Computed values

freestanding polar orthorhombic (Pmn2_1) HfO$_2$ (010) slab with 6 cation layers, indexed with a = 3.4 Å, b = 5.1 Å, c = 3.8 Å, coverage of 2 H$_2$O per 26 Å² on each surface; HSE06 on r²SCAN+rVV10 geometries (remark: the same calculation in r2SCAN+rVV10 missed its lab check); surface energy per unit area (mean of both faces, relative to the crystal and free H2O at 0 K): 0.14 J m⁻²; [E(slab + n H$_2$O) − E(bare slab) − n E(H$_2$O)]/n: -0.592 eV
freestanding Hf$_{0.5}$Zr$_{0.5}$O$_2$ membrane with (011) faces and 8 cation layers, derived from the monoclinic P21/c polymorph, alternating Hf and Zr planes, 1 HCl adsorbed per 38 Å² cell on each surface; one-shot HSE06 on r²SCAN+rVV10 orbitals and geometries (remark: not checked against measurements); surface energy per unit area (mean of both faces, relative to the crystal and free HCl at 0 K): 0.41 J m⁻²; formation energy relative to monoclinic P21/c bulk and gas-phase HCl at 0 K: 121.8 meV per cation; [E(slab + n HCl) − E(bare slab) − n E(HCl)]/n: -2.655 eV